Q: What does r2SCAN give for AlB2-type ytterbium disilicide?
A: The volume is 18.3 Å³/atom.

Q: What does PBEsol give for a (010) slab of V2Al5Ge5 (Cmcm)?
A: The surface energy is 1.22 J/m2.

Q: What does HSE06 give for Sb3AsTe6 (Cm)?
A: The calculated least direct gap is 0.59 eV.

Q: What does r2SCAN give for Sc17TiMo3O36 (P1)?
A: The bulk modulus is 183 GPa.